| crystal | symmetry | functional | result |
|---|---|---|---|
| Cr1 O12 Pu3 Tl2 | C2/m | r2SCAN+U | 6d orbital population per Pu atom (occupied states) 1.6; centre of gravity of the occupied Pu 6d states with respect to the top of the valence band -4.18 eV; 5f orbital population per Pu atom (occupied states) 4.8; centre of gravity of the occupied Pu 5f states with respect to the top of the valence band -2.20 eV; 2p orbital population per O atom (occupied states) 4.5; centre of gravity of the occupied O 2p states with respect to the top of the valence band -3.05 eV |
| Co2 Fe1 Ir1 | P4/mmm | r²SCAN | 3d orbital population per Fe atom (occupied states) 6.6; Fe 3d-band center vs. EF (occupied states) -3.47 eV; 3d orbital population per Co atom (occupied states) 7.6; Co 3d-band center vs. EF (occupied states) -3.24 eV; 5d orbital population per Ir atom (occupied states) 8.1; Ir 5d-band center vs. EF (occupied states) -3.74 eV |
| In1 S3 Sc1 Zn1 | Cmcm | r²SCAN | 3d orbital population per Zn atom (occupied states) 10; centre of gravity of the occupied Zn 3d states with respect to the top of the valence band -7.17 eV; 3d orbital population per Sc atom (occupied states) 1.6; 5s orbital population per In atom (occupied states) 1.9; centre of gravity of the occupied In 5s states with respect to the top of the valence band -3.03 eV; 5p orbital population per In atom (occupied states) 0.9 |
| PdSe | R3m | r²SCAN | 4d orbital population per Pd atom (occupied states) 9.0; Pd 4d-band center vs. EF (occupied states) -3.34 eV; 4p orbital population per Se atom (occupied states) 4.3; Se 4p-band center vs. EF (occupied states) -4.12 eV |